DFT results

sapphire (Al2O3), N_i defect, charge state -3 | HSE06 hybrid DFT | nearest-neighbor N–Al distance (2 Al atoms) 1.84 Å | N–Al bond-stretching force constant (2 nearest Al neighbours) 11.0 eV/Å² | distance between N and its 3rd closest Al neighbor 1.88 Å | k_stretch(N–Al) for the 3rd nearest Al 9.0 eV/Å² | d(N–Al) for the 4th nearest Al atom 1.93 Å | k_stretch(N–Al) for the 4th nearest Al 5.5 eV/Å²